Computed values

amorphous InGaZnO_x (In/Ga/Zn molar ratio 1/1/2), In atom (bonded to 5 O; to 6 O without the defect; 2.36 Å from the defect) at an O vacancy (charge +2; the missing O was bonded to 2 In and 2 Zn; nearest metals Zn at 2.3 Å, In at 2.3 Å, In at 2.4 Å, Zn at 2.9 Å and Zn at 3.2 Å) by r²SCAN (remark: not checked against measurements; a learned potential made the glass; includes a lasting rearrangement of the glass; without the cell's charged background, about 0.2 eV higher per unit of positive charge; with the core hole its sign may differ) -> initial-state In 1s binding-energy shift (relative to its element's mean in the defect-free film) 0.14 eV, initial-state In 1s binding-energy shift (relative to the same atom without the defect) 0.72 eV
amorphous In-Ga-O with In:Ga = 2:1, In atom (bonded to 5 O; to 6 O without the defect; 3.33 Å from the defect) at an O vacancy (charge +2; the missing O was bonded to 3 In; nearest metals In at 1.8 Å, In at 2.1 Å, In at 2.5 Å, In at 3.3 Å and Ga at 3.3 Å) by r²SCAN (remark: not checked against measurements; a learned potential made the glass; includes a lasting rearrangement of the glass; without the cell's charged background, about 0.2 eV higher per unit of positive charge; with the core hole its sign may differ) -> initial-state In 1s binding-energy shift (relative to its element's mean in the defect-free film) 0.23 eV, initial-state In 1s binding-energy shift (relative to the same atom without the defect) 0.03 eV